Calculated properties

Calculations on C on Si's site near Si on Ti's site in Ti5Si3 in P63/mcm (replacing a single Ti atom at Wyckoff position 4d) with r²SCAN (remark: probably only metastable against splitting into two defects) yield a distance from the C defect atom to the nearest Si site of the perfect lattice of 0.41 Å.